formula, system, theory, remark, Arrhenius activation energy of the reaction from the adsorbed state at 250 °C [eV], log10 of the frequency factor for reaction of the adsorbed molecule in s⁻¹ at 250 °C, base-10 logarithm of the unimolecular rate constant from the adsorbed state in s⁻¹ at 250 °C, log10 of the reverse rate constant in s⁻¹ at 250 °C, "lg(r_f / s⁻¹) per site, reverse reaction excluded, T = 250 °C"
bare Mo(110), "reaction Mo(cht)(CO)3 → Mo(cht)(CO)2* + CO* (Mo(cht)(CO)3 = tricarbonyl(cycloheptatriene)molybdenum) at a full inhibitor layer of (dimethylamino)trimethylsilane (bound by SiMe3(NMe2) → SiC5H14N* + ½ H2; 2.0 per nm²), less one molecule per cell,, 1.54 nm² cell, gas at 10 Pa", transition-state theory on r2SCAN+rVV10, "not checked against measurements; from a constrained structure, not a true saddle; with estimated vibrations", 0.05, 13.1, 12.6, 11.7, 4.1